We ran DFT-r2SCAN on an In atom (with a share of the trapped electrons; neighbours O at 2.24, 2.32, 2.33 and 2.45 Å; nearest metal Ga at 3.06 Å; 3.96 Å from the defect) at an O vacancy holding one H (charge -1; as H on metal; the missing O was bonded to 2 In and 1 Ga; nearest metals Ga at 2.1 Å, Ga at 2.3 Å, In at 2.6 Å, In at 2.8 Å and In at 3.5 Å) in amorphous InGaZnO4 (remark: such values missed their lab check, which had only other elements; a learned potential made the glass; it may ionize in a larger cell; metals trap two of the electrons, and in HSE06 such forms are almost never as stable as charge +1) and found that its quadrupole coupling constant C_Q of ¹¹⁵In is -160 MHz and its η (EFG) is 0.29.